* delafossite AlCuO2 [R-3m], Ti_Cu, substituted fraction x = 1/13: PBEsol total spin magnetic moment of the cell 2.927 Bohr magnetons, largest local spin magnetic moment μ_spin 1.092 Bohr magnetons
* IrSr2N2 (001) [I4/mmm], 12.4-Å-thick slab: r2SCAN WF 1.5 eV
* Zn6GeO8 [Fm-3m]: PBEsol (remark: doubtful) unit-cell parameter a 8.510 Å
* Sn4NbS8Se2 [P-3m1], Cl_Se, substituted fraction x = 1/6: rVV10 DOS within ~0.4 eV of EF 0.281 states/eV per atom
* AgBS2 [R3c], Sb_S (4-fold site), substituted fraction x = 1/12: PBEsol ΔE_sub 2.3 eV
* Bi2ZnZr3Hf3 [P31m], P_Bi, substituted fraction x = 1/12: BEEF-vdW DOS within ~0.4 eV of EF 0.640 states/eV per atom
* NiY2F8 [C2/m], Xe_i (q = 0), 33 atoms per supercell: r2SCAN total spin magnetic moment of the cell 6 Bohr magnetons, largest local spin magnetic moment μ_spin 1.752 Bohr magnetons
* IrMnZrGe [F-43m]: optB88-vdW computed band-gap energy 0.3 eV
* Fe4Mn3 (001) [I4/mmm], 9.8-Å-thick slab: PBEsol DOS within ~0.2 eV of EF 1.026 states/eV per atom, spin polarization ratio near the Fermi energy 34.40 %, largest local spin magnetic moment μ_spin 3.479 Bohr magnetons
* Hg4CdSeSTe3 [Pm]: r2SCAN volume 32 A^3/atom
* Au9Cu2Ag [Cmmm]: PBEsol DOS within ~0.4 eV of EF 0.272 states/eV per atom, highest Γ-point phonon frequency of the simulation cell 188.9 cm-1, formation energy referenced to the P4/mmm phases of Au3Cu and Au3Ag 17.48 meV/atom
* InRu2Hf [P4/mmm], In_Hf (q = 0), 32 atoms per supercell: r2SCAN average outward movement of the atoms coordinating the defect site 0.010 Å, max. displacement of host atoms 0.041 Å
* BiSnRb [P63mc], V_Sn (q = 0), 24-atom supercell, elemental reference states: SevenNet-l3i5 (machine-learned potential) ΔEf 0.6 eV
* ZnIrY (100) [Cmcm], 4.1-Å-thick slab: HSE06 (remark: doubtful: it includes the strain energy of another functional's geometry) surface energy per unit area 1.4 J m-2
* SnLa4SbSe2 [P2/m]: AM05 (remark: doubtful) DOS within ~0.4 eV of EF 0.381 states/eV per atom
* Cd4SSe2Te [Pma2], In substituting for Cd (next to 1 S, 1 Se and 2 Te), 1 in 16: r2SCAN computed maximum gap around the Fermi energy 0.811 eV, computed ε(lowest unoccupied) − ε(highest occupied) 0.000 eV
* In2Pd9Y [P4/mmm], N_i (q = 0), 24 atoms per supercell: vdW-DF2 DOS within ~0.4 eV of EF 0.448 states/eV per atom
* Zn6S5Te [R3], neutral Zn vacancy (site 1 of 4), 24-atom cell: r2SCAN+D4 (remark: doubtful: the moment doesn't fit the electron count, so bands are partly filled on this k-mesh) total spin magnetic moment of the cell 1.75 Bohr magnetons, largest local spin magnetic moment μ_spin 0.372 Bohr magnetons
* Cr2Ba3S6 [R-3c], Sr_Ba, substituted fraction x = 1/12: HSE06 (remark: not the ground state) computed maximum gap around the Fermi energy 1.961 eV, computed ε(lowest unoccupied) − ε(highest occupied) 1.961 eV, total spin magnetic moment of the cell 24 Bohr magnetons, largest local spin magnetic moment μ_spin 3.089 Bohr magnetons
* Cd4I5Br3 [Pm]: PET-OMAD-S+D3(BJ) (machine-learned potential) isotropic shear modulus μ (Hill approximation) 11.35 GPa, Young's modulus E in the Hill approximation 29.42 GPa, highest Γ-point phonon frequency of the simulation cell 163.2 cm-1, formation energy referenced to the R-3m phases of CdBr2 and CdI2 5.747 meV/atom, Hill-averaged Poisson ratio 0.297
* HgCd2MgS4 [Pm], Ag_Mg, substituted fraction x = 1/4: PBEsol+D3 (remark: doubtful: it includes the strain energy of another functional's geometry) ΔE_sub 3.7 eV
* Co3VZr2 [P63/mmc]: PBEsol volume 14 A^3/atom
* Al5SiAs2Sb4 [Cm], long dopant–dopant distance: r2SCAN+rVV10 computed ε(lowest unoccupied) − ε(highest occupied) 0.000 eV
* V2Nb2C3 [R3m], W_Nb (6-fold site), substituted fraction x = 1/8: r2SCAN unit-cell parameter a 3.045 Å, cell parameter along the c axis 29.00 Å, average nearest-neighbor distance at the 6-coordinate dopant site 2.184 Å, volumetric strain based on volume per atom -0.616 %